Mg₃Zn₃S₂Se₄ in Cm by DFT-HSE06 => shortest distance from Se to its first shell of neighbours 2.453 Å, longest distance from Se to its first shell of neighbours 2.592 Å
VSeBr in P2₁/m by HSE06+D3 => shortest distance from Se to its first shell of neighbours 2.399 Å, longest distance from Se to its first shell of neighbours 2.503 Å
Ca₆Se₃O₂ in C2/m by DFT-r2SCAN => shortest distance from Se to its first shell of neighbours 2.819 Å, longest distance from Se to its first shell of neighbours 2.919 Å